Simulation summary

formula	space group	method	result
Sc3BC	R-3m, #166	r2SCAN	root-mean-square Fermi speed ⟨v_F²⟩^(1/2) 2.82 10⁵ m/s; plasma frequency anisotropy ωp,mid/ωp,min 5.1
CaPtH3	Pm-3m	PBE	net spin moment 0.00 μB/atom
AlTeBr3Cl4	R3, #146	r2SCAN+D4	cell volume per atom 38.1 Å3/atom
Sc2PbH2	P63/mmc, #194	r2SCAN	calculated density 6.52 g/cm3; E_hull (compound itself excluded from the hull) 1 meV/atom; energy of cohesion 3.77 eV per atom; density of states at the Fermi level 0.25 per eV per atom